When an O atom (bonded to 2 In and 1 Ga; 2.29 Å from the defect) at an O vacancy holding two H (charge 0; as two H on metals; the missing O was bonded to 3 In and 1 Ga; nearest metals In at 1.9 Å, In at 2.1 Å, Ga at 2.4 Å, In at 2.5 Å and In at 3.9 Å) in a-InGaO (In:Ga = 1:1) is calculated with LAK on r2SCAN geometries (remark: such values missed their lab check; a learned potential made the glass), the quadrupole coupling C_Q of ¹⁷O is 5.71 MHz.